## ZnAu₄Ba₂Ge₃ in P4̄m2, No. 115, neutral zinc on the gold site (site 2 of 3), supercell size: 30 atoms
r2SCAN+SOC results
average DOS within approximately ±0.4 eV of the Fermi level: 0.399 states/eV per atom

## ReW₃Se₈ in Imm2, No. 44, phosphorus substituting for selenium (site 4 of 4), site fraction 1/16
GFN1-xTB (tight binding) results
average DOS within approximately ±0.4 eV of the Fermi level: 0.157 states/eV per atom

## AuZrGe₂ in P4/nmm, No. 129, silicon substituting for germanium (next to 4 Ge and 4 Zr), site fraction 1/16
AM05 results
average DOS within approximately ±0.4 eV of the Fermi level: 0.452 states/eV per atom

## ZnMn₄Ta in F4̄3m, No. 216, neutral manganese on the zinc site, supercell size: 24 atoms
r²SCAN results
remark: doubtful: the cells may be in different spin or electronic states, so their differences needn't come from the stated change
average DOS within approximately ±0.4 eV of the Fermi level: 0.713 states/eV per atom
spin polarisation of the electronic states near the Fermi level: 15.99 %
net spin magnetisation per cell: 13.12 μ_B

## Pt₄CaSi₂ in P4₂/mnm, No. 136, sodium substituting for calcium, site fraction 1/4
AM05 results
average DOS within approximately ±0.4 eV of the Fermi level: 0.406 states/eV per atom

## Cu3Au-type Pt₃Ti
OFR2 results
average DOS within approximately ±0.4 eV of the Fermi level: 0.702 states/eV per atom

## SnZnSr in P6₃/mmc, No. 194, aluminum substituting for zinc, site fraction 1/8
r²SCAN results
average DOS within approximately ±0.4 eV of the Fermi level: 0.311 states/eV per atom

## TiZr₂HfN₄ in P3m1, No. 156, neutral vacant nitrogen site (next to 2 N, 3 Ti and 3 Zr), supercell size: 32 atoms
r2SCAN-L results
average DOS within approximately ±0.4 eV of the Fermi level: 0.357 states/eV per atom

## Cr₃WNb₄N₄ in P4mm, No. 99, neutral vacant chromium site (site 3 of 3), supercell size: 48 atoms
HSE results
average DOS within approximately ±0.4 eV of the Fermi level: 0.270 states/eV per atom

## Pd₃CdO₄ in Pm3̄n, No. 223
r2SCAN+rVV10 results
average DOS within approximately ±0.4 eV of the Fermi level: 0.173 states/eV per atom

## Au2CuSn3 in P312, neutral Cu-on-Au antisite (next to 2 Cu and 6 Sn), 36-atom cell
GGA-PBEsol results
average DOS within approximately ±0.4 eV of the Fermi level: 0.374 states/eV per atom

## AlSc₂Si₂ in Immm, No. 71, neutral vacant silicon site, supercell size: 40 atoms
r²SCAN results
average DOS within approximately ±0.4 eV of the Fermi level: 0.439 states/eV per atom